Computed values

ordered SnS<sub>1.5</sub>Se<sub>0.5</sub> (Cm), nanosheet, 1L nanosheet / HSE06@PBE / computed smallest direct gap: 1.950 eV
HgC<sub>4</sub>N<sub>2</sub>H<sub>4</sub>Br<sub>2</sub> (C2/m), neutral Br monovacancy (V<sub>Br</sub>), supercell size: 26 atoms / TASK / computed widest gap near the Fermi level: 1.000 eV / computed gap between filled and empty levels: 0.982 eV
Hf<sub>2</sub>NbCN<sub>2</sub>(110) slab (I4mm), 9.0 Å thick film / rMS-RPBEl (remark: doubtful: it includes the strain energy of another functional's geometry) / surface energy: 1.40 J/m²
TiSe<sub>2</sub> (P-3c1), nanosheet, 1L nanosheet / HSE06+D3(BJ) / electron affinity: 5.16 eV